Relaxed structures from a DFT study of the reaction Ni(CH2CHCH2)(Cp)* → Ni(CH2CHCH2)* + (Cp)* on Si-terminated NiSi2(111) precovered with 7.8 Cl per nm²

They can include metastable forms and reference structures, such as a clean host or a free molecule. Learned potentials proposed many of the starting structures, and made any amorphous part.

A slab (Cl9Ni36Si72), relaxed in rev-vdW-DF2 with the first 54 atoms held:
117
Lattice="11.5344 0 0 -5.7672 9.9891 0 0 0 32.5" pbc="T T F"
Si 0 2.22 6
Si 3.845 2.22 6
Si 7.69 2.22 6
Si -1.922 5.55 6
Si 1.922 5.55 6
Si 5.767 5.55 6
Si -3.845 8.879 6
Si 0 8.879 6
Si 3.845 8.879 6
Ni 1.922 1.11 6.785
Ni 5.767 1.11 6.785
Ni 9.612 1.11 6.785
Ni 0 4.44 6.785
Ni 3.845 4.44 6.785
Ni 7.69 4.44 6.785
Ni -1.922 7.769 6.785
Ni 1.922 7.769 6.785
Ni 5.767 7.769 6.785
Si 0 0 7.57
Si 3.845 0 7.57
Si 7.69 0 7.57
Si -1.922 3.33 7.57
Si 1.922 3.33 7.57
Si 5.767 3.33 7.57
Si -3.845 6.659 7.57
Si 0 6.659 7.57
Si 3.845 6.659 7.57
Si 1.922 1.11 9.139
Si 5.767 1.11 9.139
Si 9.612 1.11 9.139
Si 0 4.44 9.139
Si 3.845 4.44 9.139
Si 7.69 4.44 9.139
Si -1.922 7.769 9.139
Si 1.922 7.769 9.139
Si 5.767 7.769 9.139
Ni 0 0 9.924
Ni 3.845 0 9.924
Ni 7.69 0 9.924
Ni -1.922 3.33 9.924
Ni 1.922 3.33 9.924
Ni 5.767 3.33 9.924
Ni -3.845 6.659 9.924
Ni 0 6.659 9.924
Ni 3.845 6.659 9.924
Si 0 2.22 10.709
Si 3.845 2.22 10.709
Si 7.69 2.22 10.709
Si -1.922 5.55 10.709
Si 1.922 5.55 10.709
Si 5.767 5.55 10.709
Si -3.845 8.879 10.709
Si 0 8.879 10.709
Si 3.845 8.879 10.709
Si -1.891 3.314 12.289
Si 1.956 3.323 12.295
Si 5.79 3.315 12.282
Si 0.024 6.646 12.283
Si 3.864 6.642 12.293
Si -3.818 6.651 12.29
Si -5.739 9.976 12.315
Si -1.887 9.978 12.296
Si 1.941 9.968 12.294
Ni 0.037 2.219 13.046
Ni 3.883 2.211 13.03
Ni 7.709 2.204 13.035
Ni -1.903 5.531 12.997
Ni 1.943 5.543 13.042
Ni 5.79 5.527 13.035
Ni -3.8 8.867 13.049
Ni 0.029 8.855 13.046
Ni 3.852 8.853 13.06
Si 1.969 1.107 13.839
Si 5.791 1.075 13.85
Si 9.639 1.107 13.789
Si 7.725 4.428 13.845
Si 5.803 7.749 13.791
Si 0.027 4.444 13.889
Si 3.853 4.432 13.85
Si -1.878 7.742 13.893
Si 1.935 7.744 13.928
Si -1.894 5.518 15.375
Si 3.922 2.214 15.47
Si 7.75 2.225 15.461
Si 0.091 2.258 15.531
Si 5.847 5.522 15.461
Si 1.949 5.558 15.495
Si 0.062 8.823 15.5
Si -3.724 8.864 15.537
Si 3.95 8.886 15.527
Ni 9.707 1.131 16.018
Ni 5.879 7.761 16.02
Ni 2.014 1.113 16.085
Ni 5.829 1.09 16.102
Ni 3.903 4.426 16.1
Ni 7.758 4.427 16.127
Ni 0.011 4.481 16.178
Ni -1.838 7.682 16.183
Ni 2.076 7.804 16.208
Si 0.094 0.004 16.915
Si 7.797 0.105 16.926
Si 5.821 3.311 16.938
Si 4.035 6.621 16.932
Si -1.872 3.307 16.993
Si 1.976 3.344 17.006
Si -3.8 6.639 16.999
Si -1.844 9.958 17.006
Si -0.556 6.288 17.59
Cl 1.211 7.311 18.262
Cl 7.798 0.235 18.999
Cl 9.652 2.936 19.027
Cl 4.144 6.558 19.006
Cl 7.412 6.796 19.036
Cl -5.733 9.951 18.981
Cl 1.991 3.356 19.084
Cl -1.823 9.958 19.083
Cl -1.119 5.955 19.566
